Simulation summary

tetragonal Fe4Pt3Ni (No. 123); DFT-PBEsol; volume 13 Å³/atom
cubic TaGe(001) (No. 198), film thickness 7.6 Å; SevenNet-l3i5 (machine-learned potential); surface energy 1.6 J/m2
monoclinic Hf2Nb3C2N3(100) (No. 12), film thickness 4.6 Å; DFT-HSE06; work function 4.7 eV
YbZn11 (I41/amd), In substituting for Zn (site 1 of 3), 1 in 22; DFT-r2SCAN (remark: doubtful); density of states within about 0.4 eV of the Fermi level 0.811 states/eV per atom